Computed values

ordered In0.5Al0.5N (space group I-42d, No. 122), zirconium replacing aluminum (ZrAl); derived from HSE06, and from a hydrogen-like model (on r²SCAN+rVV10's band mass), and from the study of a defect (r²SCAN+rVV10, against HSE06's band edges); charged-defect formation energy of ionized zirconium (Fermi energy at the CBM): 1.39 eV